Computed values

CsLiSi2 (space group I-42d)
functional: HSE
computed bandgap energy: 2.35 eV

Ba4Pt2Sn (space group I-42d)
functional: r²SCAN
computed bandgap energy: 0.26 eV

Cs2In3Sb3Te (space group Cm)
functional: HSE
computed bandgap energy: 1.22 eV

KZnAlAs2 (space group P3m1)
functional: HSE
computed bandgap energy: 1.33 eV

Re3Se4Br (space group P-1), start: r²SCAN
functional: GW (G0W0 from r2SCAN)
computed bandgap energy: 1.82 eV

Li2ScTa2N5 (space group C2/m), start: r²SCAN
functional: GW (G0W0 from r2SCAN)
computed bandgap energy: 1.20 eV

Cs2AgAuCl6 (space group Fm-3m)
functional: HSE
computed bandgap energy: 0.00 eV

SrSO4 (space group I41/a)
functional: HSE
computed bandgap energy: 7.97 eV

Ba5O(O2)4 (space group I4mm)
functional: r²SCAN
computed bandgap energy: 1.58 eV

Ag2TeSe3 (space group P63cm)
functional: r2SCAN+rVV10
computed bandgap energy: 0.49 eV

BiPt2TeBr2 (space group Pmmm)
functional: r2SCAN+rVV10
computed bandgap energy: 0.00 eV

Cs2SrCl4 (space group I4/mmm)
functional: DD-r2SCANH with spin-orbit coupling
computed bandgap energy: 8.46 eV